Calculated properties

Calculations on diruthenium phosphide (Ru2P) [Pnma] ((001) plane strained biaxially by +0.5%) with PBE yield an electronic density of states near the Fermi level (within about 0.4 eV) of 0.912 states/eV per atom.
Calculations on ordered Si2.5Ge0.5P4 [Pm] ((010) plane strained biaxially by +1.5%) with r2SCAN yield an electronic density of states near the Fermi level (within about 0.4 eV) of 0.119 states/eV per atom.